Compound & Case & Functional & Remark & Result \\
\hline
β-Si3N4(0001) with 6.0 OH and 6.0 NH per nm², carrying the product of O-H* + Mo(MeCp)(CO)2(NO) → O-Mo(CO)2(NO)* + MeCpH & reaction Mo(CO)2(NO)* + H2 → MoH(CO)2(NO)* + H* (with that H on an atom that held the fragment), 1.50 nm² cell & ωB97M-V//r2SCAN+rVV10 & not checked against measurements; the precursor's own reaction is doubtful; the slab has a lower form & ΔE‡ (from the adsorbed state) 1.29 eV; energy of the transition state with respect to the separated reactants 0.96 eV; ΔE_r for forming the adsorbed products from the non-interacting reactants 0.49 eV \\
bare TiN(100) slab & reaction Ru(tmm)(CO)3 → Ru(tmm)(CO)2* + CO* (Ru(tmm)(CO)3 = tricarbonyl(trimethylenemethane)ruthenium) at a full inhibitor layer of p-toluidine (bound by toluidine → C7H8N* + ½ H2; 5.6 per nm²), less one molecule per cell,, 1.78 nm² cell & optB88-vdW//r2SCAN+rVV10 & not checked against measurements; from a constrained structure, not a true saddle; its electronic state is in doubt & ΔE‡ (from the adsorbed state) 5.02 eV \\
2×1 reconstruction of the Si0.5Ge0.5 (100) surface terminated with one hydrogen per dimerized atom & reaction Ge-H* + B2H6 → Ge-B2H5* + H2, 1.22 nm² cell & rev-vdW-DF2//r2SCAN+rVV10 & r2SCAN+rVV10 missed its lab check on barriers; one random arrangement of the alloy; other bonds change too & ΔE‡ (from the adsorbed state) 1.24 eV; energy of the transition state with respect to the separated reactants 1.04 eV \\
amorphous HfO2 with 6.7 OH per nm² & reaction LaCp3 → La(C5H5)2* + C5H5* (LaCp3 = tris(cyclopentadienyl)lanthanum), 1.19 nm² cell & rev-vdW-DF2//r2SCAN+rVV10 & r2SCAN+rVV10 missed its lab check on barriers; one patch of a glass that a learned potential made & ΔE‡ (from the adsorbed state) 0.74 eV; energy of the transition state with respect to the separated reactants -0.57 eV \\
methylated a-SiO2 slab modeling SiOCH, bearing 2.8 Si-CH3 groups and 1.4 OH groups per nm² & reaction O-H* + CCTBA → O-Co2(CO)6(C6H10·H)* (CCTBA = dicobalt hexacarbonyl tert-butylacetylene), 1.45 nm² cell & optB88-vdW//r2SCAN+rVV10 & r2SCAN+rVV10 missed its lab check on barriers; a lower path may exist; one patch of a glass that a learned potential made; the slab may have a lower form & ΔE‡ (from the adsorbed state) 1.93 eV; energy of the transition state with respect to the separated reactants 0.96 eV \\
amorphous WO3 slab with a surface OH density of 4.1 per nm², modeling the native oxide on tungsten & reaction O-H* + Mo(NMe2)4 → O-Mo(NMe2)3* + HNMe2 (Mo(NMe2)4 = tetrakis(dimethylamido)molybdenum), 1.46 nm² cell & r2SCAN+rVV10 & this method missed its lab check on barriers; a lower path may exist; one patch of a glass that a learned potential made & ΔE‡ (from the adsorbed state) 0.20 eV; energy of the transition state with respect to the separated reactants -1.86 eV \\
a-Al2O3 (7.2 OH/nm²) & reaction O-H* + Hf(OiPr)4 → O-Hf(OiPr)3* + iPrOH (Hf(OiPr)4 = tetraisopropoxohafnium), 2.22 nm² cell & ωB97M-V//r2SCAN+rVV10 & r2SCAN+rVV10 missed its lab check on barriers; a lower path may exist; includes a surface proton's move; one patch of a glass that a learned potential made; the slab has a lower form & ΔE‡ (from the adsorbed state) 0.62 eV \\
bare c-TaN(100) (distorted) & reaction Hf(OiPr)4 → Hf(OiPr)3* + OiPr* (Hf(OiPr)4 = tetraisopropoxohafnium), 1.54 nm² cell & optB88-vdW//r2SCAN+rVV10 & r2SCAN+rVV10 missed its lab check on barriers; a structure isn't fully relaxed; its electronic state is in doubt; the ideal slab's distortion is peculiar to this cell & ΔE‡ (from the adsorbed state) 1.80 eV; energy of the transition state with respect to the separated reactants -2.70 eV \\
amorphous MoO3 with 4.1 OH per nm² (a model of molybdenum's native oxide) & reaction C6H6N* + H2 → aniline + H* at a full inhibitor layer of aniline (bound by aniline + OH* → C6H6N* + H2O; 2.7 per nm²), 1.46 nm² cell & optB88-vdW//r2SCAN+rVV10 & r2SCAN+rVV10 missed its lab check on layers' densities and losses; a lower path may exist; a structure isn't fully relaxed; one patch of a glass that a learned potential made & ΔE‡ (from the adsorbed state) 1.89 eV; energy of the transition state with respect to the separated reactants 1.80 eV \\
bare ruthenium(0001) & reaction Co(CO)3(NO) → Co(CO)2(NO)* + CO*, 1.01 nm² cell & RPBE//r2SCAN+rVV10 & r2SCAN+rVV10 missed its lab check on barriers; the saddle may be that of another motion & ΔE‡ (from the adsorbed state) -0.08 eV; energy of the transition state with respect to the separated reactants -1.49 eV \\
Si(100)-(2×1), with one H on each dimer atom & reaction Si-H* + Mo(NtBu)2(NMe2)2 → Si-NMe2* + MoH(NtBu)2(NMe2) (Mo(NtBu)2(NMe2)2 = bis(tert-butylimido)bis(dimethylamido)molybdenum), 2.36 nm² cell & optB88-vdW//r2SCAN+rVV10 & r2SCAN+rVV10 missed its lab check on barriers; a lower path may exist & ΔE‡ (from the adsorbed state) 0.85 eV; energy of the transition state with respect to the separated reactants -0.04 eV \\
hydroxylated wurtzite ZnO(0001) (5.6 bridging OH/nm²) & reaction O-H* + MoF6 → O-MoF5* + HF (with that O pulled off the surface in the product's settled form), 1.08 nm² cell & HSE06-D3(BJ)//r2SCAN+rVV10 & r2SCAN+rVV10 missed its lab check on barriers; includes a rearrangement of the surface; the polar slab has an unscreened field; the saddle may be that of another motion & ΔE‡ (from the adsorbed state) 1.03 eV \\
bare copper(111) & reaction C3H7O* + H2 → iPrOH + H* at a full inhibitor layer of isopropanol (bound by iPrOH → C3H7O* + ½ H2; 3.4 per nm²), 1.48 nm² cell & rev-vdW-DF2//r2SCAN+rVV10 & r2SCAN+rVV10 missed its lab check on layers' densities and losses & ΔE‡ (from the adsorbed state) 0.55 eV; energy of the transition state with respect to the separated reactants 0.48 eV; ΔE_r for forming the adsorbed products from the non-interacting reactants -0.30 eV; ΔE_rxn (separated reactants → separated products) 0.18 eV; desorption energy E_des of the gas-phase product 0.47 eV \\
hydroxylated m-ZrO2(-111) with 4.5 bridging OH/nm² & reaction O-H* + Ru(EtCp)(dmpd) → O-Ru(dmpd)* + EtCpH (Ru(EtCp)(dmpd) = (2,4-dimethylpentadienyl)(ethylcyclopentadienyl)ruthenium), 1.33 nm² cell & HSE06-D3(BJ)//r2SCAN+rVV10 & r2SCAN+rVV10 missed its lab check on barriers; crowded by its periodic images & ΔE‡ (from the adsorbed state) 1.89 eV; energy of the transition state with respect to the separated reactants 0.64 eV \\
bare molybdenum(110) & reaction C8H20NSi* → CH2* + C7H18NSi* at a full inhibitor layer of butyl(dimethylamino)dimethylsilane (bound by SiMe2(nBu)(NMe2) → SiC8H20N* + ½ H2; 2.0 per nm²), 1.54 nm² cell & optB88-vdW//r2SCAN+rVV10 & r2SCAN+rVV10 missed its lab check on layers' densities and losses; an unconfirmed saddle & barrier height 0.36 eV \\
rutile SnO2(110) bearing 4.7 on-top (terminal) OH and 4.7 bridging OH per square nanometre & reaction Mo(CO)6 → Mo(CO)5* + CO, 1.29 nm² cell & r2SCAN+rVV10 & this method missed its lab check on barriers; sensitive to the slab's thickness & ΔE‡ (from the adsorbed state) 1.24 eV; energy of the transition state with respect to the separated reactants 0.79 eV \\
Ru(0001) surface covered by disordered RuO2 with 3.8 OH/nm² (Ru native-oxide model) & reaction O-H* + Ru(EtCp)2 → O-Ru(EtCp)* + EtCpH (Ru(EtCp)2 = bis(ethylcyclopentadienyl)ruthenium), 1.57 nm² cell & RPBE//r2SCAN+rVV10 & r2SCAN+rVV10 missed its lab check on barriers; a lower path may exist; its electronic state is in doubt; one patch of a glass that a learned potential made & ΔE‡ (from the adsorbed state) 2.01 eV; energy of the transition state with respect to the separated reactants 2.53 eV \\